Simulation summary

rhombohedral CuGeAsTe [R3m, no. 160]
functional: HSE06 hybrid DFT
theoretical band gap: 0.00 eV

Ca2HfTiO6 [P21/c], neutral O vacancy
functional: r2SCAN meta-GGA
change of the net moment by a vacancy: 0.00 μB

SmPt2Ge2 [P4/nmm], (201) surface
functional: r2SCAN meta-GGA
surface energy: 1.19 J/m²

monoclinic Li$_2$Mg$_3$ZrO$_6$ [C2/m, no. 12]
functional: HSE06 hybrid DFT
theoretical band gap: 6.05 eV